DFT results

PW91 predicts that bismuth on the silicon site ($\mathrm{Bi_{Si}}$) (next to 8 Ni and 3 Pt) in trigonal Pt$_{3}$Ni$_{5}$Si$_{4}$ (#156) (25% Bi) has a near-Fermi-level density of states (DOS, window half-width ≈ 0.4 eV) of 0.448 states/eV per atom.

PBEsol gives neutral magnesium on the tin site ($\mathrm{Mg_{Sn}}$) in tetragonal Mg$_{2}$SnSiN$_{4}$ (#82) (32-atom cell) a net μ$_{spin}$ per cell of 2.001 μ_B and a maximum local spin moment of 0.216 μ_B.